Simulation summary

With r²SCAN, we obtain for tetragonal CaAu4Al8 (space group I4/mmm) an electronic DOS in a window of about ±0.4 eV centered on the Fermi energy of 0.274 states/eV per atom.
Calculations on an Ag-on-Pt substitution in orthorhombic PtNi2Cu5 (space group Pbam) (substitution level 1/4) with LDA yield an electronic DOS in a window of about ±0.4 eV centered on the Fermi energy of 0.801 states/eV per atom.
Calculations on hexagonal Zr2Co12P7 (space group P-6) with r²SCAN yield an electronic DOS in a window of about ±0.4 eV centered on the Fermi energy of 0.420 states/eV per atom, a spin polarization near the Fermi level of 14.78 % and a maximum local spin moment of 1.271 Bohr magnetons.
Calculations on a P-on-Se substitution (site 4 of 4) in 6R-TaSe2 (x_P = 6.25%) with rVV10 (remark: doubtful: the cells may differ in a second way, such as a distortion that only some of them made, so their differences needn't come from the stated change) yield an electronic DOS in a window of about ±0.4 eV centered on the Fermi energy of 0.547 states/eV per atom.
Calculations on Zr3HfTi2Ge2P (space group Amm2) with LAK yield an electronic DOS in a window of about ±0.4 eV centered on the Fermi energy of 0.385 states/eV per atom.
With r2SCAN+SOC, we obtain for Cu substituting for Zn in YZnGa (space group P63mc) (1 in 8) an electronic DOS in a window of about ±0.4 eV centered on the Fermi energy of 0.269 states/eV per atom.
With HSE06, we obtain for the neutral Au vacancy in orthorhombic Ir2AuZn4 (space group Cmmm) (supercell of 28 atoms) an electronic DOS in a window of about ±0.4 eV centered on the Fermi energy of 0.237 states/eV per atom.
With LDA, we obtain for A15 V3Pd (space group Pm-3n) an electronic DOS in a window of about ±0.4 eV centered on the Fermi energy of 1.391 states/eV per atom.
With optPBE-vdW, we obtain for the neutral Co vacancy in cubic YMnCo4 (space group F-43m) (supercell of 24 atoms) an electronic DOS in a window of about ±0.4 eV centered on the Fermi energy of 1.083 states/eV per atom, a spin polarization near the Fermi level of -59.34 % and a maximum local spin moment of 3.667 Bohr magnetons.
Calculations on an As-on-Bi substitution in monoclinic AuInBi (space group C2/m) (substitution level 1/8) with BLYP yield an electronic DOS in a window of about ±0.4 eV centered on the Fermi energy of 0.383 states/eV per atom.
With r²SCAN, we obtain for a Si-on-Sn substitution in hexagonal Fe3Sn (space group P63/mmc) (substitution level 1/6) an electronic DOS in a window of about ±0.4 eV centered on the Fermi energy of 0.525 states/eV per atom, a spin polarization near the Fermi level of -26.80 %, a total magnetization of the cell of 44.81 Bohr magnetons and a maximum local spin moment of 2.587 Bohr magnetons.
With HSE12, we obtain for Au substituting for Co (site 1 of 2) in MgCo6Zn6 (space group C2/m) (1 in 12) an electronic DOS in a window of about ±0.4 eV centered on the Fermi energy of 0.199 states/eV per atom, a spin polarization near the Fermi level of 30.13 %, a total magnetization of the cell of 19.21 Bohr magnetons and a maximum local spin moment of 1.955 Bohr magnetons.